Simulation summary

PBE predicts that TaZnNdSrO$_6$ (#216) (remark: not the ground state) has a highest spin magnetic moment among all atomic sites of 2.980 μB.

PBE gives magnesite (magnesium carbonate) (+3% biaxial strain in the (11-20) plane) an electron effective mass of 1.09 m0.

PBEsol gives MgTe$_3$ (#113) a volume per atom of 32.8 Å³/atom.

r²SCAN predicts that zirconium nitride (#194) (+1% uniaxial strain along [0001]) has a frequency of the lowest Γ-point optical mode (negative values denote imaginary frequencies) of 125.2 cm^-1.

rigid-ion Morse (force field) predicts that Li$_8$GeO$_6$ (#185) has a shear modulus (VRH average) of 40.64 GPa, a modulus of elasticity (Hill average) of 108.1 GPa, an elastic modulus C$_{11}$ of 151.1 GPa, an elastic modulus C$_{12}$ of 79.72 GPa, an elastic modulus C$_{13}$ of 78.04 GPa and an elastic modulus C$_{33}$ of 178.8 GPa.

PBE+D3(BJ) gives WSSe (P-6m2) a frequency of the lowest Γ-point optical mode (negative values denote imaginary frequencies) of 28.10 cm^-1.

PBE predicts that gallium tantalate (#36) (-1% biaxial strain in the (010) plane) (remark: doubtful) has a harmonic mean of the directional hole effective masses of 1.415 m0.

PBEsol gives Al$_3$Ag (#123) a mean density of states in a window of roughly ±0.2 eV centred on E$_F$ of 0.345 states/eV per atom.

Experiment gives Cu3Au (L12, Pm-3m) a formation enthalpy of -26.8 kJ/mol. PBEsol predicts that Cu$_3$Au (#166) has a formation energy from the elements of 0.07 eV atom⁻¹.

PBEsol gives Ag2CuAl2 (R3m) a cell length a of 2.851 Å, a c-axis lattice parameter of 32.62 Å, a crystal density of 7.230 g/cm3 and a nearest-neighbor distance averaged over all atoms of 2.639 Å.

HSE03 predicts that TaCrN$_2$ (#8) (remark: not the ground state) has a magnetization M of 0.83 μB per atom.

SevenNet-l3i5+D3(BJ) (machine-learned potential) gives titanium orthosilicate (#3) (-0.8% uniaxial strain along [010]) a volume per atom of 15.2 Å³/atom.